HfMn (Pm-3m) was studied in DFT (r2SCAN), where its cell volume per atom equals 17.8 A^3/atom.
Ba₄MgHgP₄ (barium magnesium mercury phosphide) (Cm) was studied in DD-RSH-CAM with spin-orbit coupling, where its computed DD-RSH-CAM minimum direct gap minus fundamental gap equals 0.00 eV.
Ca(OH)₂·H₂O (Cmc2₁) was studied in r²SCAN+D3, where its net magnetic moment μ equals 0.00 Bohr magnetons per atom.
Within DFT (r2SCAN), YMgNi4 (F-43m) is found to have a ρ_calc of 6.91 g cm⁻³, an energy above the lowest-energy combination of other phases of -46 meV/atom, a cohesive energy of 4.41 eV atom⁻¹ and a density of states at the Fermi energy of 0.60 per eV per atom.
Within DFT (r2SCAN), NiHf₂N₂ (nickel hafnium nitride) (I4/mmm) is found to have a bulk modulus K of 258 GPa.
Within DFT (r2SCAN), LiYS2 (Cm) (no spin) is found to have a computed bandgap energy of 1.30 eV.
NaMn₂SbTe (P4/nmm) was studied in r²SCAN+rVV10, where its highest magnetic moment on any atom equals 4.16 μ_B, its saturation magnetization equals 0.00 T and its lowest energy among non-FM spin configurations, referenced to FM equals -351 meV per magnetic atom.
Within DFT-PBE, PrB₂O₄Br (P1̄) is found to have a ρ_calc of 4.46 g cm⁻³ and an energy above the lowest-energy combination of other phases of 1 meV/atom.